Calculated properties

| Compound | Space group | Case | Theory | Result |
|---|---|---|---|---|
| AgSrF<sub>4</sub> | I4/mcm, no. 140 | constrained to the CaAgF<sub>4</sub> lattice | r²SCAN | density of states within about 0.4 eV of the Fermi energy 0.458 states/eV per atom |
| ZrHfAsP | R3m, no. 160 | - | MS-B86bl | density of states within about 0.2 eV of the Fermi energy 0.142 states/eV per atom |
| ordered Sr<sub>0.25</sub>Ba<sub>0.75</sub>S | P4/mmm, no. 123 | - | r²SCAN | mass density 4.092 g/cm^3; mean NN distance 3.112 Å; a 4.485 Å; c-axis lattice parameter 12.66 Å; mean Ba-site bond distance (CN = 6) 3.180 Å |
| PbNi<sub>4</sub>Sc | Cmmm, no. 65 | constrained to the ScNi<sub>4</sub>Ga lattice | r²SCAN+rVV10 | density of states within about 0.2 eV of the Fermi energy 0.716 states/eV per atom |